Calculations on F on O's site in MgO (Fm-3m) (charge +1, atom: Mg with 5 O at 2.01 to 2.08 Å and 1 F at 2.21 Å, 2.2 Å from the defect) with HSE06 ΔSCF on r2SCAN geometries (remark: such values missed their lab check, which had only other elements; the frozen core may make Mg's shifts 10 to 20% too large) yield a change in magnesium 2p binding energy from its perfect-crystal value of 0.74 eV.